LaY$_2$AlO$_6$ in R3
functional: SevenNet-l3i5+D3(BJ) (machine-learned potential)
formation energy: -3.40 eV/atom

Mg$_4$Y$_5$Zn in P4/mmm
functional: vdW-DF3-opt1
formation energy: -0.15 eV/atom

InGa$_3$Se$_3$S in Pm
functional: PET-OMat-S+D3(BJ) (machine-learned potential)
formation energy: -0.55 eV/atom

V3Mo2 in R-3m
functional: WC
remark: doubtful: it includes the strain energy of another functional's geometry
formation energy: -0.11 eV/atom

TiTaMo$_2$ in Cmcm
functional: PET-OMAD-S (machine-learned potential)
formation energy: -0.11 eV/atom

NbV$_3$Mo$_2$Si$_4$ in Amm2
functional: DFT-PBEsol
formation energy: -0.50 eV/atom

Zr$_6$MnPb$_2$ in P$\bar{6}$2m
functional: optB88-vdW
remark: doubtful: it includes the strain energy of another functional's geometry
formation energy: -0.20 eV/atom

Nb$_3$VS$_8$ in Imm2
functional: rVV10
formation energy: -1.12 eV/atom

BaMgBiH in P4/nmm
functional: DFT (LDA)
remark: doubtful: it includes the strain energy of another functional's geometry
formation energy: -0.71 eV/atom

Ag$_2$CdGeSeTe$_3$ in Ama2
functional: PET-OMat-S (machine-learned potential)
formation energy: -0.21 eV/atom

MgPd$_2$ in Pnma
functional: r²SCAN+SOC
remark: doubtful: it includes the strain energy of another functional's geometry
formation energy: -0.59 eV/atom

HfZrMoGe$_2$ in Cmmm
functional: SCAN
remark: doubtful: it includes the strain energy of another functional's geometry
formation energy: -0.74 eV/atom